Calculated properties

## V_O defect in the interface region of HfO2 on GaAs(110), 4.2 Å into the amorphous HfO2 from interface 1, the upper (110) face of GaAs against HfO2, at a site bonded to 4 Hf
HSE results
remark: one site in one model; a metastable level; includes a wider rearrangement of the stack; not converged with the cell's size; this method missed its lab check
ε(+1/0) − E_VBM, GaAs: 0.12 eV
thermodynamic transition level (+1/0), energy below the conduction band edge of GaAs: 1.13 eV
ε(+1/0) − E_VBM, a-HfO2: 3.55 eV
energy from the +1/0 transition level up to the amorphous HfO2 CBM: 2.00 eV

## bare β-Si3N4 (10-10) surface, Cl atom (bonded to Hf; one of 2 alike) of intact adsorbed HfCl4, coverage 0.76 per nm²
r²SCAN on r²SCAN+rVV10 geometries results
remark: partly dissociated, with a bond stretched by over 18%; at best metastable, as a reacted form is lower
Cl Bader charge (ground state): -0.53 e
Bader charge on core-ionised Cl, counting the hole's positive charge: 0.10 e
Bader electrons gained by the adsorbate upon core-hole creation (overestimates the charge transfer): 0.22
difference between the highest and lowest initial-state Cl 2p3/2 shifts of like atoms: 0.24 eV

## corundum (aluminum(III) oxide), (V(Al) + C(Al)) complex, charge +1, spin 3/2, about C1 symmetry, nucleus: O with 3 Al at 1.87 to 1.94 Å, 9.38 Å from the atom with the most spin, mean of 2 alike
DD-PBE0 on HSE06 geometries results
remark: a state with opposed spins is lower; the ground state is unsure
¹⁷O A_iso: -18.4 MHz
anisotropic part b of the ¹⁷O hyperfine interaction (A∥ = a_iso + 2b): -42.1 MHz
nuclear quadrupole coupling constant of ¹⁷O: -13.9 MHz
spin density integrated over the atom's Voronoi cell: 0.818 electrons

## amorphous In-Ga oxide (In:Ga = 1:5), O atom (bonded to 1 In and 3 Ga; 2.94 Å from the defect) at an O vacancy holding two H (charge +2; as one H on metal and a hydroxyl; the missing O was bonded to 3 Ga; nearest metals Ga at 1.9 Å, Ga at 2.2 Å, Ga at 2.3 Å, In at 3.5 Å and Ga at 3.7 Å)
HSE06 on r²SCAN geometries results
remark: such values missed their lab check; a learned potential made the glass
¹⁷O quadrupole coupling C_Q (eQV_zz/h): 2.80 MHz

## thermal ALD of CuAl2 on Al/Cu-terminated θ-CuAl2(101) from Cu(dmap)2, then Al(C2H5)3, doses: 10 Pa for 2 s then 100 Pa for 10 s, with 5 s purges, dmap: 1-dimethylamino-2-propoxide
a mean-field microkinetic model on rev-vdW-DF2 (worse than guessing on published processes) results
remark: this model missed its lab check; the precursor already loosens a ligand as it lands; the model has no sink for the precursor's carbon, so any that stays limits growth; saturation is unsure, as dense layers rebuild the surface; no growth of CuAl2, with solid Al2O3 favoured; that may be false, as this functional puts deposition too far uphill; the co-reactant alone keeps depositing its own metal
net number of Al atoms deposited per unit area per cycle at 300 °C: 0.00 atoms/nm²
net number of Cu atoms deposited per unit area per cycle at 300 °C: 0.00 atoms/nm²
net number of Al atoms deposited per unit area per cycle at 400 °C: 0.00 atoms/nm²
net number of Cu atoms deposited per unit area per cycle at 400 °C: 0.0081 atoms/nm²

## gaseous SeMe(SiH3), name: methyl(silyl)selenium
G0W0@ωB97X-D3(BJ)//ωB97X-D3(BJ) results
binding energy of occupied level 7, counted from the highest, with levels of like energy grouped: 17.7 eV

## AlAs (aluminium arsenide) (F-43m, cubic), Mn_Al at the As core of the 30° Shockley partial dislocation, Burgers vector 1/6⟨112⟩, line along ⟨110⟩, glide plane (111), core structure: glide set, with its core atoms paired along the line, one defect per 16.1 Å of line
HSE06 on r²SCAN geometries results
remark: not checked against measurements
lowest-formation-energy charge state in the dislocation core, E_F at midgap: -1 e
lowest-formation-energy charge state in the bulk crystal, E_F at midgap: -1 e
(+1/0) transition level above the bulk valence band maximum for the defect in bulk material: 0.03 eV
(0/-1) transition level above the bulk valence band maximum for the defect in bulk material: 0.34 eV

## amorphous In-Zn-O with In:Zn = 1:2, In atom (bonded to 5 O; 3.65 Å from the defect) at an O vacancy holding one H (charge +1; as H on metal; the missing O was bonded to 2 In and 2 Zn; nearest metals Zn at 2.0 Å, In at 2.1 Å, Zn at 2.1 Å, In at 2.5 Å and Zn at 2.9 Å)
r²SCAN results
remark: not checked against measurements; a learned potential made the glass; without the cell's charged background, about 0.2 eV higher per unit of positive charge; with the core hole its sign may differ
In 1s binding energy shift in the initial-state approximation, relative to the In mean in the pristine film: -0.03 eV
defect-induced initial-state shift in the In 1s binding energy of the same atom: -0.09 eV